NiAs-type TiAs: theory against experiment

Lattice constant c: calculated: r2SCAN meta-GGA 6.041 Å; DFT (PBE) 6.123 Å; DFT (PBEsol) 6.08 Å | expt.: 6.15 Å (β, NiAs type)
Lattice constant a: calculated: DFT (PBEsol) 3.606 Å; DFT (PBE) 3.663 Å; r2SCAN meta-GGA 3.67 Å | expt.: 3.64 Å (β, NiAs type)